detailed balance with unit sticking on optB88-vdW//rev-vdW-DF2 run on Al(CH₃)₃ adsorbed on the Mo(111) surface (remark: the same calculation in rev-vdW-DF2 missed its lab check on binding energies; some starts fell apart, so it may be short-lived) finished: log10 of the desorption rate constant in s⁻¹ (200 °C) = -11.6, log10 of the desorption rate constant in s⁻¹ (300 °C) = -6.2, log10 of the desorption rate constant in s⁻¹ (400 °C) = -2.5
transition-state theory on ωB97M-V//r2SCAN+rVV10 run on hydroxylated monoclinic ZrO2(-111), with 4.5 bridging OH per nm², reaction O-Hf(NEtMe)3* + H2O → O-Hf(NEtMe)2(OH)* + HNEtMe (co-reactant's ligand exchange; following O-H* + Hf(NEtMe)4 → O-Hf(NEtMe)3* + HNEtMe; the grafted Hf is bonded to two O of the surface), 1.33 nm² cell (remark: r2SCAN+rVV10 missed its lab check on barriers; a higher saddle may lie on the way; the barrier may be largely the molecule's release from another site) finished: log10 of the rate of crossing the barrier in s⁻¹ (from the gas at 1 Torr, per free site, 300 °C) = 2.3, log10 of the rate of crossing the barrier in s⁻¹ (from the gas at 1 Torr, per free site, 400 °C) = 2.2, log10 of the rate constant of crossing the barrier in s⁻¹ (from the adsorbed state, 100 °C) = -2.8, log10 of the rate constant of crossing the barrier in s⁻¹ (from the adsorbed state, 200 °C) = 0.5, log10 of the rate constant of crossing the barrier in s⁻¹ (from the adsorbed state, 300 °C) = 2.6, log10 of the rate constant of crossing the barrier in s⁻¹ (from the adsorbed state, 400 °C) = 4.1
harmonic transition-state theory on rev-vdW-DF2 run on surface step CH₃C(CH)C(CH₂)CH₃* + O* → CH₃C(C)C(CH₂)CH₃* + OH* on the (0001) face of ruthenium (remark: this method missed its lab check on barriers) finished: log10 of the forward rate constant in s⁻¹ (200 °C, per site at unit coverages) = -1.0, log10 of the forward rate constant in s⁻¹ (300 °C, per site at unit coverages) = 1.5, log10 of the forward rate constant in s⁻¹ (400 °C, per site at unit coverages) = 3.3, log10 of the backward rate constant in s⁻¹ (300 °C, per site at unit coverages) = 4.7
CCSD(T)//ωB97X-D3(BJ) run on reaction SiCl(OH)(g) → SiCl(g) + OH(g) (remark: not checked against measurements) finished: bond dissociation energy at 0 K = 5.30 eV
scalar-relativistic r2SCAN run on an isolated pair of neutral Ca and Mo atoms, lowest electronic state found, the interaction energy over the bare nuclei's repulsion (remark: not checked against measurements) finished: screening function (2 Å apart) = 0.000267, screening function (2.2 Å apart) = 0.000114, screening function (2.4 Å apart) = 3.13e-05, screening function (2.6 Å apart) = -1.15e-05, screening function (2.8 Å apart) = -0.000102
harmonic transition-state theory on r2SCAN+rVV10//rev-vdW-DF2 run on CH₃C* dissociation into CH₃* and C* on the Co/Si-terminated CoSi(100) surface (remark: the same calculation in rev-vdW-DF2 missed its lab check on barriers; the slab's lower magnetic state isn't used) finished: log10 of the forward rate constant in s⁻¹ (200 °C) = -9.6, log10 of the forward rate constant in s⁻¹ (300 °C) = -5.6, log10 of the forward rate constant in s⁻¹ (400 °C) = -2.7
PBEsol ΔSCF on HSE06+D3(BJ) geometries run on amorphous HfO₂/monolayer MoS₂ stack, O atom (bonded to 1 H at 1.01 Å and 3 Hf at 2.23 to 2.28 Å; bonded to the added H; 3.7 Å into the amorphous HfO2 from the interface) at interstitial H (charge +1; 3.7 Å into the amorphous HfO2 from the interface) in a stack (remark: atoms' shifts narrowly missed their lab check; one small model of the interface) finished: core-level O 1s binding-energy shift (relative to the same atom without the defect) = 1.61 eV, initial-state part of the O 1s shift (relative to the same atom without the defect) = 1.10 eV, final-state (screening) part of the O 1s shift (relative to the same atom without the defect) = 0.51 eV
RPBE-D3//r2SCAN+rVV10 run on BCl₃ on fluorinated bixbyite Y₂O₃(111) (3.1 bridging F/nm²), undissociated, 0.52 molecules/nm² (remark: not checked against measurements) finished: adsorption energy (negative if bound) = -2.37 eV
rev-vdW-DF2//PBE0-D3(BJ) run on gas-phase reaction SiI2(CH3)2 → SiI(CH3)2 + I finished: reaction enthalpy at 298 K = 302.7 kJ/mol
PBEsol + Boltzmann transport with a constant mean free path run on cuprostibite (dicopper antimonide), r2SCAN-relaxed structure (remark: not checked against measurements) finished: transverse orbital magnetoresistance Δρ/ρ (averaged over three axes, with field times mean free path at 100 T nm) = 1.1 %, transverse orbital magnetoresistance Δρ/ρ (averaged over three axes, with field times mean free path at 1000 T nm) = 34 %, longitudinal orbital magnetoresistance Δρ/ρ (averaged over three axes, with field times mean free path at 100 T nm) = 0.49 %, longitudinal orbital magnetoresistance Δρ/ρ (averaged over three axes, with field times mean free path at 1000 T nm) = 13 %
r2SCAN-D4//ωB97X-D3(BJ) run on the gas-phase dissociation InH3(OH2) → InH2(OH2) + H (remark: not checked against measurements) finished: bond dissociation energy at 0 K = 3.00 eV
r2SCAN + a Boltzmann size-effect model run on hexagonal B₂LuRh₃ (space group P6/mmm), (112̄0) surface orientation, [0001] transport direction, no grain boundaries, purely diffuse surface scattering (remark: not checked against measurements; its bulk resistivity comes from a calculation that missed its lab check) finished: square-wire resistivity at 295 K (5 nm wide) = 21.7 μΩ cm, square-wire resistivity at 295 K (10 nm wide) = 18.8 μΩ cm, square-wire resistivity at 295 K (20 nm wide) = 17.3 μΩ cm
r2SCAN-D4//ωB97X-D3(BJ) run on the gas-phase dissociative ionization e⁻ + CdS → Cd⁺ + S + 2 e⁻ (remark: not checked against measurements) finished: thermochemical threshold energy at 0 K = 10.03 eV
PBE0-D3(BJ)//ωB97X-D3(BJ) run on intermediate in the gas-phase ligand-exchange reaction ReCl₅ + AlH₃ → ReHCl₄ + AlH₂Cl, triplet, with both the old and the new bonds, off the path (remark: not checked against measurements; strong spin-orbit coupling is left out) finished: enthalpy at 298 K relative to the separated reactants = -155.8 kJ/mol
RPBE//r2SCAN+rVV10 run on Ge(110) with a monolayer of H (one on each outermost Ge atom), etch step (*Ge)(*GeH)2GeH + HBr(g) → (*Ge)(*GeH)2GeBr + H2(g) (HBr replacing H), 1.36 nm² supercell (remark: not checked against measurements) finished: adsorption energy before reaction (negative if bound) = 0.05 eV, reaction energy (from the separated reactants to the separated products) = -0.61 eV, reaction energy (from the separated reactants to the adsorbed products, before desorption) = 0.21 eV
B2GP-PLYP-D3(BJ)//ωB97X-D3(BJ) run on gas-phase dissociative electron attachment e⁻ + Fe(acac) → Fe⁻ + acac, acac: acetylacetonato (remark: not checked against measurements; a ground state's spin is unsure) finished: thermochemical threshold energy at 0 K = 3.40 eV
PBE0-D3(BJ)//ωB97X-D3(BJ) run on e + GaCl₃(C₂H₄) → Cl + GaCl₂(C₂H₄)+ + 2e (dissociative ionization, gas phase) (remark: not checked against measurements) finished: thermochemical threshold energy at 0 K = 11.19 eV
r2SCAN+rVV10 run on clean InN(0001) with N adatoms, reaction 2 N (adatoms) → N2(g) (desorption of a group V dimer) at two adatoms in neighbouring hollows (bare N and bare N), not counting the cost of moving one adatom there from the 2×2 pattern, 1.30 nm² cell (remark: not checked against measurements; a spin crossing wasn't calculated) finished: activation barrier = 1.95 eV, reverse barrier (from the adsorbed products) = 4.58 eV
B2GP-PLYP-D3(BJ)//ωB97X-D3(BJ) run on gas-phase dissociative electron attachment e⁻ + HfI(NMe2) → Hf(NMe2) + I⁻ (remark: not checked against measurements) finished: thermochemical threshold energy at 0 K = 0.93 eV
B2GP-PLYP-D3(BJ)//ωB97X-D3(BJ) run on the gas-phase dissociative ionization e⁻ + Al(C5Me5) → Al⁺ + C5Me5 + 2 e⁻ (remark: not checked against measurements) finished: thermochemical threshold energy at 0 K = 9.73 eV
r2SCAN+rVV10 run on pseudomorphic Au on Pd(110), 1 monolayer (remark: the program warned about an electronic state; the slab's magnetism may be an artefact) finished: work function = 5.26 eV, shortest distance from the first layer to substrate Pd = 2.77 Å, Bader charge per atom of the first layer = -0.10 e, magnitude of the top layer's Hirshfeld spin moment per atom = 0.01 μB, top layer's d-band centre relative to the Fermi level = -3.18 eV
DFT (r2SCAN) run on low-density amorphous InGaZnO₄ (5.53 g/cm³), Zn atom (neighbours O at 1.99, 1.99 and 2.03 Å; H at 1.76 Å; nearest metal Ga at 2.89 Å; 1.76 Å from the defect) at an O vacancy holding one H (charge +1; as H on metal; the missing O was bonded to 3 In and 1 Zn; nearest metals In at 1.8 Å, In at 2.5 Å, In at 2.8 Å, In at 2.9 Å and Zn at 3.0 Å) (remark: not checked against measurements; a learned potential made the glass; without the cell's charged background, about 0.2 eV higher per unit of positive charge; with the core hole its sign may differ) finished: initial-state Zn 1s binding-energy shift (relative to its element's mean in the defect-free film) = 0.78 eV, initial-state Zn 1s binding-energy shift (relative to the same atom without the defect) = 0.24 eV
HISS run on zinc-blende GeSi, Ni_Si defect, ordered alloy, total magnetic moment 1 μB for q = -1 and 2 μB for q = -2 (remark: the spin is unsure; such values missed their lab check) finished: emission width at 0 K (electron capture at charge -1) = 0.10 eV
DFT (r2SCAN) run on polar orthorhombic (Pca21) Hf₀.₅Zr₀.₅O₂ with Al on 6.25% of the cation sites and compensating vacancies on 1.56% of the O sites, (111) film with εxx = εyy = +2% in the film plane, one Hf₁₅Zr₁₅Al₂O₆₃ SQS supercell, homogeneous reversal via space group Pbcm, O atoms traversing the cation planes (remark: not checked against measurements) finished: switching barrier = 167.8 meV per formula unit, energy of the reversed state relative to the start, with the dopants left in place = 12.6 meV per formula unit, spontaneous polarization (half the charge switched along c) = 81.2 μC/cm²